Calculated properties

At the HSE06 hybrid DFT level, near-interface O vacancy in SiO$_{2}$/Ge(001) (site in the amorphous SiO$_{2}$ film, 2.8 Å off interface 2, CN = 2 (Si)) (remark: one site in one model; one charge is only metastable; this method missed its lab check) shows a defect level (+1/0) above E$_{V}$ of germanium of -1.80 eV, a CTL (+1/0) depth below the Ge CBM of 2.47 eV, a Fermi level above the amorphous SiO$_{2}$ VBM at which charge states +1 and 0 have equal formation energy of 1.88 eV and a (+1/0) charge transition level below the CBM of amorphous SiO$_{2}$ of 5.59 eV.
According to HISS, a regular germanium-germanium bond with extra hydrogen close to the interface between GeO$_{2}$ and Ge(001) (model 2) (0.0 angstroms inside the germanium from interface 1) (remark: one site in one model; a metastable level in HSE06; the same calculation in HSE06 missed its lab check) has a defect level (0/-1) above E$_{V}$ of germanium of 0.36 eV.
According to HSE06 hybrid DFT, interstitial H near the interface of HfO2 on Ge(001) (0.5 Å into the Ge from interface 2, the lower (001) face of Ge against HfO2, bonded to 1 O at charge +1, bonded to 1 O at charge -1) (remark: one site in one model; one charge is only metastable; the H stays a proton, with its electrons on the stack's own atoms; its depth differs with its charge; this method missed its lab check) has a defect level (+1/-1) above E$_{V}$ of germanium of 0.81 eV, a CTL (+1/-1) depth below the Ge CBM of -0.15 eV, a Fermi level above the amorphous HfO$_{2}$ VBM at which charge states +1 and -1 have equal formation energy of 2.61 eV, a (+1/-1) charge transition level below the CBM of amorphous HfO$_{2}$ of 2.95 eV, a defect level (0/-1) above E$_{V}$ of germanium of -1.61 eV and a CTL (0/-1) depth below the Ge CBM of 2.27 eV.